Calculated properties

Crystal, Symmetry, Functional, Result
La4Co2Ni, I-42d, DFT-r2SCAN, interband ε2 (0.5 eV) 81; interband ε2 (0.75 eV) 59; interband ε2 (1 eV) 41; interband ε2 (1.25 eV) 44; interband ε2 (1.5 eV) 44; interband ε2 (2 eV) 27
Bi2F11Zn, #72, DFT-r2SCAN, states at Fermi level with spin-orbit coupling 0.13 per eV per atom
CoCr2Se4, #12, r²SCAN shifted to the HSE06 gap, calculated onset above band gap 0.12 eV; onset of direct absorption at 10 per μm 1.59 eV; direct absorption at 589 nm 32 per μm; efficiency of an ideal solar cell 0.5 μm thick by direct absorption 29.7 %
AlCa2Ge3Ni4, #115, DFT-r2SCAN, resistivity times mean free path along worst axis 20.4 ×10⁻¹⁶ Ω m²